Simulation summary

With PBEsol, we obtain for Cs2AgGaCl6 [P4/mmm] (at 2 GPa) a calculated band gap of 0.0 eV.
With PBE, we obtain for monoclinic MoNbO<sub>4</sub> [Cm] a calculated band gap of 0.0 eV.
With rev-vdW-DF2, we obtain for Li2PbMgP2O8 [P-3] (+1.6% uniaxial strain along [11-20]) a calculated band gap of 4.7 eV.
With revPBE, we obtain for InGa3O6 [R3] (-1.2% uniaxial strain along [0001]) a calculated band gap of 2.0 eV. As measured, (In0.25Ga0.75)2O3 (alloy) has a band gap of 4.55 eV (PLD film).
With PBEsol, we obtain for orthorhombic Hg<sub>2</sub>K [Imma] (+2.4% uniaxial strain parallel to [100]) a calculated band gap of 0.0 eV. Measurements on unstrained Hg2K (Imma) find a band gap of 0 eV (a metal, no gap).
Calculations on alpha-quartz-type ferric orthophosphate [P3<sub>1</sub>21] with HSE06 (remark: not the ground state) yield a calculated band gap of 4.0 eV.
With PBE, we obtain for SnPtS4 [P2/m] a calculated band gap of 0.7 eV.
Calculations on NaCuH2Se2 [Pccm] (on the lattice of NaCuH2S2) with r²SCAN yield a calculated band gap of 1.8 eV.
Calculations on orthorhombic MgO<sub>2</sub>Sn [Imma] with LDA (VWN) yield a calculated band gap of 1.6 eV.
Calculations on monoclinic hafnium zirconate [Pc] ((010) biaxial strain, ε = -0.5%) with r²SCAN yield a calculated band gap of 4.3 eV.
Calculations on tetragonal barium metatitanate (+3% (100) biaxial strain, out-of-plane dimension fixed) with GW (G₀W₀@LDA) yield a calculated band gap of 3.4 eV. Experiment gives BaTiO3 (P4mm) a band gap of 3.3 eV (n-type).
With PBE, we obtain for TaNi2 [I4/mmm] (at 15 GPa) a calculated band gap of 0.0 eV.
With GW (G₀W₀@PBE), we obtain for wurtzite gallium mononitride [P6<sub>3</sub>mc] (-2% uniaxial strain parallel to [0001]) a calculated band gap of 3.2 eV. Experimentally, unstrained GaN (P63mc) has a band gap of 3.4 eV (bulk).
Calculations on orthorhombic CaCl2 [Pnnm] with PBEsol yield a calculated band gap of 5.4 eV. Measurements on CaCl2 (Pnnm) find a band gap of 10.5 eV (single crystal, XPS and quantum yield).
With r²SCAN, we obtain for La4BiSb3 [Pm-3m] (-2.25% uniaxial strain along [001]) a calculated band gap of 0.0 eV.
Calculations on MgSn3O4 [P4mm] with HSE06@PBE yield a calculated band gap of 1.5 eV.